Simulation summary

With r²SCAN+rVV10, we obtain for the Cu<sub>2</sub>CdGeTe<sub>2</sub>Se<sub>2</sub> (1 1 -1) surface in C2 (Ge-terminated, with CdTeSe beneath, from the bulk band edges) a conduction band minimum below the vacuum level of 4.93 eV.

Calculations on the Y<sub>3</sub>BiO<sub>7</sub> (0 1 0) surface in P-1 (terminated by 3 O, with Y beneath, from the bulk band edges) with r2SCAN meta-GGA yield a conduction band minimum below the vacuum level of 4.23 eV.

Calculations on the GaRhO<sub>3</sub> (01-12) surface in R-3 (terminated by 2 O, with Ga beneath, from the bulk band edges) with HSE06 hybrid DFT yield a conduction band minimum below the vacuum level of 3.02 eV.

Calculations on the Ba<sub>2</sub>Zn<sub>3</sub>As<sub>2</sub>O<sub>2</sub> (1 0 3) surface in I4/mmm (terminated by half a plane of ZnO, with BaZn beneath, from the bulk band edges) with HSE06 hybrid DFT yield a conduction band minimum below the vacuum level of 2.48 eV.

Calculations on the (11-20) surface of Ba12Cl5F19 in P-62m (ending in Cl2F over 2 F, from the bulk band edges) with r2SCAN meta-GGA yield a conduction band minimum below the vacuum level of 0.98 eV.

With r2SCAN meta-GGA, we obtain for the β-CdP<sub>2</sub> (1 0 1) surface in P4<sub>3</sub>2<sub>1</sub>2 (terminated by Cd (out of CdP), with P (out of CdP) and P beneath, from the bulk band edges) a conduction band minimum below the vacuum level of 3.45 eV.

Calculations on the CsNiCl<sub>3</sub> (11-20) surface in P6<sub>3</sub>/mmc (Cl-terminated, with CsNiCl beneath, from the bulk band edges) with HSE06 hybrid DFT yield a conduction band minimum below the vacuum level of 3.25 eV.

Calculations on the Cd<sub>2</sub>SnGeP<sub>4</sub> (1 0 1) surface in I-4 (terminated by half a plane of P, with Cd beneath, from the bulk band edges) with r2SCAN meta-GGA yield a conduction band minimum below the vacuum level of 4.41 eV.

Calculations on the Ba<sub>2</sub>Ca(BO<sub>3</sub>)<sub>2</sub> (0 0 1) surface in C2/m (Ba-terminated, with 2 O beneath, from the bulk band edges) with r2SCAN meta-GGA yield a conduction band minimum below the vacuum level of -0.52 eV.

With r2SCAN meta-GGA, we obtain for the CuSi<sub>2</sub>P<sub>3</sub> (1 1 0) surface in Cc (Cu-terminated, with P and Cu beneath, from the bulk band edges) a conduction band minimum below the vacuum level of 4.13 eV.

With HSE06 hybrid DFT, we obtain for the hexagonal diamond Si (0001) surface in P6<sub>3</sub>/mmc (Si-terminated, with Si beneath, from the bulk band edges) a conduction band minimum below the vacuum level of 3.90 eV. When Si (cubic, Fd-3m) is measured, the electron affinity is 4.01 eV.

Calculations on the La<sub>2</sub>Cu<sub>2</sub>O<sub>5</sub> (1 1 0) surface in Pbam (terminated by half a plane of O, with La beneath, from the bulk band edges) with r2SCAN meta-GGA yield a conduction band minimum below the vacuum level of 3.05 eV.

Calculations on the Ge<sub>4</sub>Se<sub>3</sub>S (0 1 0) surface in Pmn2<sub>1</sub> (Ge<sub>2</sub>Se<sub>2</sub>-terminated, with Ge<sub>2</sub>SeS beneath, from the bulk band edges) with HSE06 hybrid DFT yield a conduction band minimum below the vacuum level of 3.42 eV.

With r²SCAN+rVV10, we obtain for the (001) surface of Mg5TeSe4 in I-4m2 (ending in half a plane of Mg over Se, Mg, Se, Mg, Se, Mg and Se, from the bulk band edges) a conduction band minimum below the vacuum level of 3.03 eV.

Calculations on the KTb<sub>2</sub>CuS<sub>4</sub> (0 0 1) surface in Cmcm (S-terminated, with Tb beneath, from the bulk band edges) with r2SCAN meta-GGA (remark: 4f levels left out) yield a conduction band minimum below the vacuum level of 4.00 eV.

With HSE06 hybrid DFT, we obtain for the NaYGeO<sub>4</sub> (0 1 0) surface in Pnma (terminated by half a plane of Na, with O beneath, from the bulk band edges) a conduction band minimum below the vacuum level of 1.71 eV.

Calculations on the (111) surface of FeF3 in Pm-3m (ending in half a plane of F over Fe, from the bulk band edges) with r²SCAN+U yield a conduction band minimum below the vacuum level of 6.95 eV.

Calculations on the (001) surface of BaSm2PtO5 in P4/mbm (ending in half a plane of O over BaPt, from the bulk band edges) with r2SCAN meta-GGA (remark: 4f levels left out) yield a conduction band minimum below the vacuum level of 1.67 eV.

Calculations on the Zr<sub>2</sub>SeS<sub>3</sub> (1 0 0) surface in C2/m (Se-terminated, with 3 S beneath, from the bulk band edges) with r²SCAN+rVV10 yield a conduction band minimum below the vacuum level of 5.47 eV.

With HSE06 hybrid DFT, we obtain for the Mg<sub>2</sub>ZnS<sub>3</sub> (0 1 0) surface in Cc (MgZnS<sub>2</sub>-terminated, with Mg<sub>2</sub>S<sub>2</sub> beneath, from the bulk band edges) a conduction band minimum below the vacuum level of 2.97 eV.

With HSE06 hybrid DFT, we obtain for the (0 0 1) face of celestine (SrSO<sub>4</sub>) in Pnma (O-terminated, with O and Sr beneath, from the bulk band edges) a conduction band minimum below the vacuum level of 0.59 eV.

Calculations on the Ba<sub>4</sub>GeSiS<sub>8</sub> (1 0 0) surface in Pmc2<sub>1</sub> (S-terminated, with Ba<sub>2</sub>SiS<sub>2</sub> beneath, from the bulk band edges) with HSE06 hybrid DFT yield a conduction band minimum below the vacuum level of 2.71 eV.

Calculations on the Cs<sub>2</sub>TlBr<sub>5</sub> (1 0 1) surface in Pnma (terminated by 2 Br, with Cs, TlBr (out of CsTlBr), Cs (out of CsTlBr), Br and 2 Br beneath, from the bulk band edges) with r²SCAN+rVV10 yield a conduction band minimum below the vacuum level of 4.34 eV.

Calculations on the (20-1) surface of NiMn4O8 in C2/m (ending in half a plane of Ni over 2 O, from the bulk band edges) with r²SCAN+U yield a conduction band minimum below the vacuum level of 3.90 eV.

Calculations on the CdSiN<sub>2</sub> (0 1 0) surface in Pna2<sub>1</sub> (N-terminated, with CdSi beneath, from the bulk band edges) with HSE06 hybrid DFT yield a conduction band minimum below the vacuum level of 3.41 eV.

With HSE06 hybrid DFT, we obtain for the LiB<sub>6</sub>C (0 1 1) surface in Amm2 (B-terminated, with 2 B and Li beneath, from the bulk band edges) a conduction band minimum below the vacuum level of 4.00 eV.

With r²SCAN+rVV10, we obtain for the (010) surface of Ba2LaAlSe5 in Cmc21 (ending in Se over Se, from the bulk band edges) a conduction band minimum below the vacuum level of 4.41 eV.

Calculations on the (10-11) surface of AuCrS2 in R-3m (ending in half a plane of Cr over S, from the bulk band edges) with r2SCAN meta-GGA yield a conduction band minimum below the vacuum level of 3.39 eV.

Calculations on the monoclinic MnSb<sub>2</sub>S<sub>4</sub> (1 0 -2) surface (Sb-terminated, with S, S, S and S beneath, from the bulk band edges) with r²SCAN+rVV10 yield a conduction band minimum below the vacuum level of 3.39 eV.

With r2SCAN meta-GGA, we obtain for the (11-1) surface of Li4Sr3Si2N6 in C2/m (ending in Li over LiSrN, from the bulk band edges) a conduction band minimum below the vacuum level of 0.01 eV.

With HSE06 hybrid DFT, we obtain for the (01-1) surface of Y4Zr3O12 in P-1 (ending in O over O, O, O and O, from the bulk band edges) a conduction band minimum below the vacuum level of 1.32 eV.

With HSE06 hybrid DFT, we obtain for the (100) surface of Tl2CdSnTe4 in I-42m (ending in 2 Te over Tl2CdSn, from the bulk band edges) a conduction band minimum below the vacuum level of 4.65 eV.